crystal & space group & case & theory & result \\
\hline
hafnium rhodium nickel boride (Hf3Rh3Ni2B) & P-62m, No. 189 & neutral Hf-on-Rh antisite defect, cell size N_atoms = 27 & DFT-r2SCAN & D(E) averaged from about 0.4 eV below to about 0.4 eV above EF 0.403 states/eV per atom \\
C3 N1 Ti3 Zr1 & R3m, No. 160 & neutral vacancy on the C sublattice (site 1 of 3), 32-atom host supercell, chemical potentials taken from the elemental phases & DFT-r2SCAN & E_form 1.56 eV \\